Computed values

compound, symmetry, case, functional, remark, result
formation of SiH2F(OH) and PH3 from HF and SiH2(OH)(PH2) in aqueous solution, -, "un-ionized molecules at 1 M in pure water, without explicit solvation", ωB97M-V/C-PCM//B3LYP-D4, checked against only a few measurements, Gibbs energy of reaction at 25 °C -125.1 kJ/mol
WN, Pm-3m, "Cu on N's site, rich limits set by the pure elements or spontaneous vacancies, ignoring other compounds", PBEsol on r²SCAN geometries, not checked against measurements, "solution energy (W-rich, Cu from bulk Cu) 2.35 eV; solution energy (N-rich, Cu from bulk Cu) 3.44 eV"
a-In-Ga-O (cation ratio In:Ga = 3:1), -, "O atom (bonded to 4 In; 3.80 Å from the defect) at interstitial H (charge -1; as H on metal; nearest metals In at 1.8 Å, In at 2.2 Å, In at 2.5 Å, In at 3.0 Å and In at 3.1 Å)", HSE06 on r²SCAN geometries, such values missed their lab check; a learned potential made the glass; usually not the lowest form at this charge, quadrupole coupling C_Q of ¹⁷O -2.06 MHz
addition VOCl3(g) + H2(g) → VH(OH)Cl3(g), -, -, transition-state theory with Eckart tunneling on ωB97M-V//ωB97X-D3(BJ), not checked against measurements; may be far slower at low pressure, "log10 of the reaction probability per collision (100 °C, high-pressure limit) -30.0; log10 of the reaction probability per collision (200 °C, high-pressure limit) -24.6; log10 of the reaction probability per collision (300 °C, high-pressure limit) -21.0; log10 of the reaction probability per collision (400 °C, high-pressure limit) -18.4"
gaseous TaOI2⁺, -, "singlet, cation of: diiodooxotantalum", ωB97X-D3(BJ), -, Ta-O distance 1.675 Å; Ta-I distance (center to ligand) 2.539 Å; I-Ta-I angle 109 degrees; I-Ta-O angle 106 degrees
Ag, Fm-3m, substitutional Re (ReAg), r²SCAN + defect scattering theory, it's magnetic in only some functionals, residual resistivity in the dilute limit 10.2 μΩ cm per at.%
non-crystalline HfO2 with 6.7 surface OH groups per square nanometer, -, "reaction O-H* + Ru(EtCp)2 → O-Ru(EtCp)* + EtCpH (Ru(EtCp)2 = bis(ethylcyclopentadienyl)ruthenium) at a full inhibitor layer of butanethiol (bound by BuSH + OH* → C4H9S* + H2O; 3.3 per nm²), less one molecule per cell,, 1.19 nm² surface unit cell, gas-phase pressure of 10 Pa", transition-state theory on optB88-vdW//r²SCAN+rVV10, not checked against measurements; one patch of a glass that a learned potential made; with estimated vibrations, Arrhenius activation energy of desorption of the gaseous product (250 °C) 1.71 eV; log10 of the rate constant of desorption of the gaseous product in s⁻¹ (250 °C) 2.2
"N-segregated Ru(0001)/3C-SiC(111) coincidence interface, Si-terminated", -, "interfacial solute density of one atom per 0.76 nm², 4:3 surface cells in coincidence at 30°, SiC side strained by 1.4% and 1.4%", RPBE, "the same calculation in r2SCAN missed its lab check; an idealized interface, with no sites tried inside the SiC", Rice-Wang change in the work of separation per solute atom (negative if embrittling) (solute on the Ru fracture surface) -1.23 eV
PF3* on Si-terminated PtSi(011) (setting with b < a < c), -, -, optB88-vdW//rev-vdW-DF2, the same calculation in rev-vdW-DF2 missed its lab check, "adsorption energy (negative if bound) -0.45 eV; formation energy (against HF(g), PH3(g) and H2(g)) -1.99 eV"
process SiH3(NH2)(g) + e⁻ → SiH2(NH2)(g) + H⁺(g) + 2e⁻, -, -, r²SCAN-D4//ωB97X-D3(BJ), not checked against measurements, thermochemical threshold energy at 0 K 17.24 eV
Si3Ge (P-4m2) with C on 12.5% of the Ge sites (1.5×10²¹ cm⁻³), -, "ordered alloy, periodic array of neutral dopants, at the undoped r2SCAN lattice, no spin-orbit coupling", HSE06 on r²SCAN geometries, this method missed its lab check, computed change in the band gap on doping (between the host-like band edges) 0.011 eV
wurtzite AlN, -, "C substituting for Al (CAl), charge state 0, 1 unpaired spin, C displaced from the lattice site, defect density 1e20 cm⁻³", r²SCAN + T-matrix and Boltzmann transport, this method missed its lab check; leaves out scattering by the defect's spin or reorientation, mean phonon-defect scattering rate (2 THz) 0.29 ns⁻¹; mean phonon-defect scattering rate (3 THz) 1.5 ns⁻¹; mean phonon-defect scattering rate (4 THz) 5.3 ns⁻¹; mean phonon-defect scattering rate (6 THz) 85 ns⁻¹; mean phonon-defect scattering rate (8 THz) 100 ns⁻¹; mean phonon-defect scattering rate (12 THz) 120 ns⁻¹